{"compound": "wurtzite GaN", "space_group": "P63mc", "system": "vacancy–H defect pair (V_Ga–H_i)", "method": "r2SCAN", "binding energy E_b (V_Ga^× + H_i^• ⇌ (V_Ga-H_i)^•, > 0 is attractive) [eV]": 2.45, "binding energy E_b (V_Ga′ + H_i^• ⇌ (V_Ga-H_i)^×, > 0 is attractive) [eV]": 3.35, "binding energy E_b (V_Ga′′ + H_i^• ⇌ (V_Ga-H_i)′, > 0 is attractive) [eV]": 3.87, "binding energy E_b (V_Ga′′′ + H_i^• ⇌ (V_Ga-H_i)′′, > 0 is attractive) [eV]": 4.34}
{"compound": "Cu2O7Sr4", "space_group": "P21/c", "system": "vacancy on the Sr sublattice (V_Sr), site 4e at 0.29 0.73 0.44, in equilibrium with the phases into which the crystal would decompose", "method": "r2SCAN with HSE06 band edges", "remark": "further charges may be stable", "defect formation energy at mid-gap [eV]": 3.48}
{"compound": "rocksalt MgO", "system": "Al on the Mg site (Al_Mg), in the growth that favours it most", "method": "r2SCAN with HSE06 band edges", "remark": "further charges may be stable", "formation energy (charge +1, Fermi level at VBM) [eV]": -3.99, "formation energy (charge 0, Fermi level at VBM) [eV]": 2.50}
{"compound": "Se3SiY", "space_group": "P21/c", "system": "vacancy on the Si sublattice (V_Si)", "method": "r2SCAN with HSE06 band edges", "remark": "further charges may be stable", "trap level E_t − E_v (−3/−4) [eV]": 2.39, "trap depth E_c − E_t (−3/−4) [eV]": 0.33}
{"compound": "malayaite (CaO5SiSn)", "system": "(11-2) face, O termination above O and O, from the bulk band edges", "method": "r2SCAN", "E_vac − E_VBM [eV]": 8.59}
{"compound": "Be5Te3Se2", "space_group": "I-4m2", "system": "(1110) surface, ending in Be5Te3Se2 over Be5Te3Se2, from the bulk band edges", "method": "HSE06", "CBM depth below vacuum [eV]": 3.09}
{"compound": "Cl2La3Si3(100) slab", "space_group": "C2/m", "system": "Cl termination above Cl", "method": "r2SCAN+rVV10", "surface energy per unit area [J m-2]": 0.70}
{"compound": "Au4In2Pd(221) slab", "space_group": "Cmmm", "system": "Au4In2Pd termination above Au4In2Pd", "method": "r2SCAN", "surface energy per unit area [J m-2]": 0.79}